Simulation summary

r2SCAN ΔSCF predicts that a metal with a share of the trapped electrons at interstitial H (charge -1; with two electrons trapped on metals) in a-InGaZnO (In:Ga:Zn = 5:1:6) (remark: not checked against measurements; a learned potential made the glass; without the cell's charged background, about 0.2 eV higher per unit of positive charge; most sites may ionize in a larger cell; some sites aren't minima in HSE06; most sites include a lasting rearrangement of the glass; most sites are probably less stable than at charge +1) has a core-level Zn 2p binding-energy shift (relative to its element's mean in the defect-free film, mean over 12 sites where that is Zn) of -0.11 eV, a core-level Zn 2p binding-energy shift (relative to its element's mean in the defect-free film, lowest of 12 sites where that is Zn) of -0.53 eV and a core-level Zn 2p binding-energy shift (relative to its element's mean in the defect-free film, highest of 12 sites where that is Zn) of 0.35 eV.
HSE06 ΔSCF on r2SCAN geometries predicts that a Zn atom (with a share of the trapped electrons; neighbours O at 1.90, 2.03 and 2.11 Å; nearest metal Ga at 2.43 Å; 2.58 Å from the defect) at an O vacancy holding one H (charge -1; as H on metal; the missing O was bonded to 1 Ga and 3 Zn; nearest metals Zn at 1.7 Å, Zn at 1.9 Å, Ga at 2.2 Å, Zn at 2.6 Å and Ga at 3.2 Å) in amorphous Ga-Zn oxide (Ga:Zn = 1:1) (remark: not checked against measurements; a learned potential made the glass; metals trap two of the electrons; without the cell's charged background, about 0.2 eV higher per unit of positive charge) has a core-level Zn 2p binding-energy shift (relative to its element's mean in the defect-free film) of -0.03 eV.
PBEsol ΔSCF on HSE06 geometries predicts that a Zn atom (bonded to 4 O at 1.83 to 2.08 Å; 4.0 Å from the defect's centre; 2.4 Å into the amorphous InGaZnO4 from the interface) at C on O's site with added H (charge +7; 4.6 Å into the amorphous InGaZnO4 from the interface) in a stack of all-amorphous Al2O3-on-InGaZnO4 stack (remark: atoms' shifts narrowly missed their lab check; one small model of the interface; includes a wider rearrangement of the stack; an unsure alignment; atoms move off their sites) has a core-level Zn 2p binding-energy shift (relative to the mean line inside the amorphous InGaZnO4 without the defect) of 1.30 eV, an initial-state part of the Zn 2p shift (relative to the mean line inside the amorphous InGaZnO4 without the defect) of 1.21 eV and a final-state (screening) part of the Zn 2p shift (relative to the mean line inside the amorphous InGaZnO4 without the defect) of 0.09 eV.
r2SCAN ΔSCF gives a Zn atom (neighbours O at 1.92, 1.96, 2.05 and 2.13 Å; nearest metal Zn at 2.59 Å; 3.98 Å from the defect) at interstitial H (charge +1; as a hydroxyl; nearest metals Zn at 2.3 Å, Zn at 2.4 Å, Ga at 2.5 Å, Zn at 2.6 Å and Ga at 2.7 Å) in a-InGaZnO (In:Ga:Zn = 1:3:6) (remark: not checked against measurements; a learned potential made the glass; without the cell's charged background, about 0.2 eV higher per unit of positive charge) a core-level Zn 2p binding-energy shift (relative to its element's mean in the defect-free film) of 0.38 eV.
r2SCAN ΔSCF gives a Zn atom (neighbours O at 1.88, 1.89 and 2.02 Å; nearest metal Zn at 2.97 Å; 2.39 Å from the defect) at an O vacancy (charge +2; the missing O was bonded to 2 In and 2 Zn; nearest metals Zn at 2.4 Å, In at 2.6 Å, Zn at 2.6 Å, In at 2.7 Å and In at 3.3 Å) in a-InGaZnO (In:Ga:Zn = 5:1:3) (remark: not checked against measurements; a learned potential made the glass; includes a lasting rearrangement of the glass; without the cell's charged background, about 0.2 eV higher per unit of positive charge) a core-level Zn 2p binding-energy shift (relative to its element's mean in the defect-free film) of 0.92 eV.
r2SCAN ΔSCF gives a Zn atom (with a share of the trapped electrons; neighbours O at 2.05, 2.08 and 2.34 Å; H at 2.16 Å; nearest metal Zn at 2.52 Å; 1.7 Å from the defect) at an O vacancy holding one H (charge -1; as H on metal; the missing O was bonded to 1 In and 3 Zn; nearest metals Zn at 1.7 Å, Zn at 1.9 Å, In at 2.1 Å, Zn at 2.6 Å and Zn at 2.9 Å) in amorphous indium zinc oxide with an atomic In:Zn ratio of 1:5 (remark: not checked against measurements; a learned potential made the glass; it may ionize in a larger cell; metals trap two of the electrons, and in HSE06 such forms are almost never as stable as charge +1; without the cell's charged background, about 0.2 eV higher per unit of positive charge) a core-level Zn 2p binding-energy shift (relative to its element's mean in the defect-free film) of -0.21 eV.
HSE06 ΔSCF on r2SCAN geometries gives a Zn atom (neighbours O at 1.93, 1.96 and 1.99 Å; H at 1.63 Å; nearest metal In at 3.12 Å; 1.63 Å from the defect) at an O vacancy holding two H (charge +2; as one H on metal and a hydroxyl; the missing O was bonded to 1 In, 1 Ga and 1 Zn; nearest metals Zn at 1.9 Å, Ga at 1.9 Å, In at 2.3 Å, Ga at 3.3 Å and In at 3.7 Å) in a-InGaZnO (In:Ga:Zn = 3:2:1) (remark: not checked against measurements; a learned potential made the glass; without the cell's charged background, about 0.2 eV higher per unit of positive charge) a core-level Zn 2p binding-energy shift (relative to its element's mean in the defect-free film) of 0.62 eV.
r2SCAN ΔSCF gives Zn on Ga's site next to a vacancy of O in beta-Ga2O3 (space group C2/m) (charge -1, on the O site with 3 Ga at 1.84 to 1.94 Å and the Ga site with 6 O at 1.94 to 2.07 Å, atom: Zn with 5 O at 1.98 to 2.15 Å, part of the defect) (remark: such values missed their lab check, which had only other elements) a core-level Zn 2p binding-energy shift (relative to Zn on Ga's site at charge -1) of 0.50 eV, an initial-state part of the Zn 2p shift (relative to Zn on Ga's site at charge -1) of 0.79 eV and a final-state (screening) part of the Zn 2p shift (relative to Zn on Ga's site at charge -1) of -0.29 eV.